Computed values

initially bare rutile GeO2(110), after replacing 5.6 O per nm² by 2 Br each, 1.07 nm² cell by HSE06//r2SCAN+rVV10 (remark: a rebuilt layer, which a real surface needn't reach; sensitive to the slab's thickness) → shift of the vacuum level from the unmodified surface (against the potential deep in the slab) -0.91 eV
HF-exposed β-Si$_{3}$N$_{4}$(0001) with 6.0 NH$_{2}$/nm² and 6.0 NH/nm², after 0.7 HF/nm² had adsorbed, surface unit cell of 1.50 nm² by RPBE//r2SCAN+rVV10 → shift of the vacuum level from the unmodified surface (against the potential deep in the slab) 0.26 eV
(001) surface of monoclinic WO$_{3}$, bare at first, then loaded with 3.7 HBr per nm², surface unit cell of 1.08 nm² by r2SCAN+rVV10 → shift of the vacuum level from the unmodified surface (against the potential deep in the slab) 0.46 eV
(10-10) surface of GaN, capped with one NH$_{2}$ per top-layer Ga and one H per top-layer N, after uptake of 2.0 HF per nm², surface unit cell of 0.99 nm² by RPBE//r2SCAN+rVV10 → shift of the vacuum level from the unmodified surface (against the potential deep in the slab) 0.24 eV
4H-SiC(0001) surface with every top-layer Si capped by one H, after 6.1 H per nm² are exchanged for I, surface unit cell of 0.98 nm² by rev-vdW-DF2//r2SCAN+rVV10 (remark: on the hexagonally stacked one of this polytype's two terraces; r2SCAN+rVV10 missed its lab check on level shifts) → shift of the vacuum level from the unmodified surface (against the potential deep in the slab) 0.20 eV
Cl-adsorbed In$_{0.5}$Ga$_{0.5}$As(110) (θ = 4.1 Cl/nm², initially adsorbate-free surface), surface unit cell of 1.46 nm² by HSE06//r2SCAN+rVV10 (remark: a rebuilt layer, which a real surface needn't reach; r2SCAN+rVV10 missed its lab check on level shifts; the alloy is an ordered stand-in) → shift of the vacuum level from the unmodified surface (against the potential deep in the slab) 1.31 eV
diamond(100)-(2×1), with one H on each dimer atom, after replacing 11.9 H per nm² by F, surface unit cell of 1.01 nm² by RPBE//r2SCAN+rVV10 (remark: r2SCAN+rVV10 missed its lab check on level shifts) → shift of the vacuum level from the unmodified surface (against the potential deep in the slab) 3.16 eV
tetragonal SrTiO$_{3}$(001), SrO-ended, hydroxylated and restructured, bearing OH bridged between two Sr as well as lattice OH, with 5.0 OH nm⁻² replaced by Br, surface unit cell of 1.21 nm² by rev-vdW-DF2//r2SCAN+rVV10 (remark: a rebuilt layer, which a real surface needn't reach) → shift of the vacuum level from the unmodified surface (against the potential deep in the slab) 2.19 eV
restructured a-SiO$_{2}$ with OH groups after adsorption of 4.1 HF molecules per nm², surface unit cell of 1.45 nm² by HSE06//r2SCAN+rVV10 (remark: a rebuilt layer, which a real surface needn't reach; one patch of a glass that a learned potential made) → shift of the vacuum level from the unmodified surface (against the potential deep in the slab) 0.37 eV
rearranged bare monoclinic ZrO$_{2}$(001) after replacement of 0.9 O/nm² with 2 F each, surface unit cell of 1.07 nm² by rev-vdW-DF2//r2SCAN+rVV10 (remark: a rebuilt layer, which a real surface needn't reach) → shift of the vacuum level from the unmodified surface (against the potential deep in the slab) -0.07 eV
hydroxylated α-Al2O3(1-102), with 4.1 terminal OH and 4.1 bridging OH per nm², after replacing 8.2 OH per nm² by Br, surface unit cell of 1.22 nm² by RPBE//r2SCAN+rVV10 (remark: a rebuilt layer, which a real surface needn't reach; the starting surface has a lower form) → shift of the vacuum level from the unmodified surface (against the potential deep in the slab) 1.80 eV
dimer-reconstructed Ge(100)-(2×1) surface, each dimer atom capped by one H, after uptake of 0.8 HF nm⁻², surface unit cell of 1.28 nm² by r2SCAN+rVV10 (remark: a rebuilt layer, which a real surface needn't reach; this method missed its lab check on level shifts) → shift of the vacuum level from the unmodified surface (against the potential deep in the slab) 0.29 eV
F/Si(111), coverage 5.2 F nm⁻², adsorbed on the clean 2×2 adatom/rest-atom reconstruction, surface unit cell of 1.53 nm² by r2SCAN+rVV10 (remark: a rebuilt layer, which a real surface needn't reach; this method missed its lab check on level shifts) → shift of the vacuum level from the unmodified surface (against the potential deep in the slab) 0.83 eV
restructured a-InGaZnO$_{4}$ with OH groups after adsorption of 6.9 HCl molecules per nm², surface unit cell of 1.16 nm² by RPBE//r2SCAN+rVV10 (remark: a rebuilt layer, which a real surface needn't reach; one patch of a glass that a learned potential made) → shift of the vacuum level from the unmodified surface (against the potential deep in the slab) 1.71 eV
initially bare hexagonal La$_{2}$O$_{3}$(0001) surface with 2 Cl in place of each of 1.7 O per nm², surface unit cell of 1.20 nm² by HSE06//r2SCAN+rVV10 → shift of the vacuum level from the unmodified surface (against the potential deep in the slab) 1.25 eV
HBr-covered rutile TiO$_{2}$(110) (7.8 HBr/nm², initially bare), surface unit cell of 1.15 nm² by HSE06//r2SCAN+rVV10 (remark: a rebuilt layer, which a real surface needn't reach; sensitive to the slab's thickness) → shift of the vacuum level from the unmodified surface (against the potential deep in the slab) 1.52 eV